DFT results

* NbVMo2 (Fm-3m): r2SCAN density of states within about 0.2 eV of the Fermi energy 0.653 states/eV per atom, average band velocity magnitude at EF 6.830 10⁵ m/s, shear modulus (VRH average) 72.59 GPa, polycrystalline Young's modulus (Hill) 196.9 GPa, second-order elastic constant C11 387.6 GPa, second-order elastic constant C12 149.6 GPa
* Sc4Zr2Bi2ON (I4/mmm): optB86b-vdW density of states within about 0.2 eV of the Fermi energy 0.876 states/eV per atom
* In3GaP2Sb2 (C2), +3% biaxial strain in the (100) plane: MACE-MPA-0 (machine-learned potential) strain-induced change in total energy 9.611 meV per atom, average in-plane normal stress (+ tensile, − compressive) 1.712 GPa
* chalcostibite CuSbS2, +2.4% uniaxial strain along [100]: PET-OMat-S (machine-learned potential) strain-induced change in total energy 2.995 meV per atom, σ_uniaxial (tensile > 0) 1.893 GPa
* BaZrAs2O8 (C2/m): SevenNet-l3i5+D3(BJ) (machine-learned potential) V/N 16.3 Å³/atom
* CsRb2Na3Sb2 (R-3m): r2SCAN V/N 43.7 Å³/atom
* Hf4RhIn (P4/mmm): PBEsol+DMFT maximum PM-phase persistent d-shell moment 0.035 Bohr magnetons, maximum instantaneous local moment of a d shell 1.223 Bohr magnetons, quasiparticle mass enhancement factor m*/mb 1.019
* SbGa4As5 (R3m): PBEsol V/N 24.5 Å³/atom
* Hf2AgCu (P4mm): r2SCAN+SOC density of states within about 0.2 eV of the Fermi energy 0.531 states/eV per atom, average band velocity magnitude at EF 4.621 10⁵ m/s
* RuAl (P4/mmm): r2SCAN polycrystalline transverse sound velocity 3.847 km s⁻¹, θD^el 538.6 K
* Mg2CdHgSe4 (Pm): r2SCAN θD^el 157.8 K
* TaN (P-62m), -0.8% biaxial strain in the (0001) plane: r2SCAN lowest ω_opt(Γ) (< 0 if imaginary) 150.7 cm⁻¹
* Na2SrPbCl6 (R3): r2SCAN me* 1.26 mₑ
* Ti5Ir (Cmmm): PET-OMAD-S (machine-learned potential) V/N 15.7 Å³/atom
* NaLi2BrI2 (I4/mmm): r2SCAN+D3(BJ) (remark: without LO-TO splitting) top zone-centre optical mode 189 cm⁻¹
* ScBi2SbS6 (P1), -1.2% uniaxial strain along [001]: HSE06 calculated min. direct gap 2.498 eV
* SrMgHfPt2 (I-4m2): r2SCAN+SOC formation energy per atom -0.87 eV atom⁻¹
* GaAsO4 (I-4), on the lattice of GaVO4: HSE06 calculated min. direct gap 4.910 eV
* Ba3SSe2 (Immm): PET-OMat-S (machine-learned potential) formation energy per atom -2.06 eV atom⁻¹
* Sr3CaSO3 (Amm2): HSE06 calculated Eg 3.94 eV
* NbIrNiZn (I-4m2): PBEsol (remark: doubtful) electron-phonon resistivity at 300 K 49.5 uOhm cm
* Ti2Cr (Cmcm): r2SCAN V/N 15.1 Å³/atom
* NbCoGa2 (P4/mmm): OFR2 calculated Eg 0.00 eV
* RbFeF6 (R-3m): r2SCAN (remark: doubtful) me* 6.38 mₑ